First-principles data

* hydroxylated α-cristobalite SiO₂(101) (4.9 OH/nm², single silanols), etch step (*O)3SiH + H2O(g) → (*O)3Si(OH) + H2(g) (H2O replacing H), 1.63 nm² slab model: r2SCAN+rVV10 energy of the highest occupied state of the initial slab, referenced to vacuum -8.08 eV, position of the slab's lowest empty level prior to reaction, with the vacuum level set to zero -1.38 eV, dipole change Δμ per cell along the outward surface normal (TS minus starting surface) 0.02 e Å
* chlorine-passivated Si(100)-2×1 surface with one chlorine atom on each dimer atom, etch step (*Si)2(*SiCl)SiCl + H2O(g) + H2O(g) → (*Si)2(*SiCl)Si(OH) + HCl(g) + H2O(g) (H2O replacing Cl, with a second H2O as the proton's relay), 1.18 nm² slab model: r2SCAN+rVV10 (remark: its k-points omit Γ, so the gap may be too wide) energy of the highest occupied state of the initial slab, referenced to vacuum -6.21 eV, position of the slab's lowest empty level prior to reaction, with the vacuum level set to zero -4.71 eV, E_HOMO − E_vac of the slab (after the step, any gaseous product desorbed) -6.08 eV, lowest unoccupied energy level of the slab relative to vacuum after the reaction step and removal of any gaseous product -4.58 eV
* β-Si₃N₄(0001) surface with 6.0 NH₂/nm² and 6.0 NH/nm², reaction N-H* + SiMe3(NHSiMe3) → N-SiMe2(NHSiMe3)* + CH4 (first ligand exchange), lateral cell size 1.50 nm²: r2SCAN+rVV10 energy of the slab's highest occupied state with respect to vacuum after reaction and desorption of any gaseous byproduct -4.58 eV, slab LUMO energy relative to vacuum after the reaction step (any gaseous product removed) -0.74 eV, post-step minus pre-step surface dipole moment per cell (outward positive, any released gas excluded) -0.27 e Å
* hydroxylated α-Al₂O₃(0001) with 15.3 bridge-bonded OH per nm², in which 10.2 OH per nm² have been substituted by Cl, A = 1.37 nm² per surface cell: r2SCAN+rVV10 (remark: a rebuilt layer, which a real surface needn't reach) energy of the slab's highest occupied electronic state, with the vacuum level at zero -8.06 eV, LUMO energy of the slab with respect to the vacuum level -3.23 eV